{"formula": "Cs2Rh2NiS4", "case": "(110) film, about 8 Å thick (on the ordered crystal's own axes), with Se for the outermost S", "xc": "DFT-PBEsol", "mean distance to the nearest neighbour [Å]": 2.509, "height between the outermost atoms [Å]": 6.609, "distance from a replaced site to the nearest atom of the rest of the film [Å]": 2.304}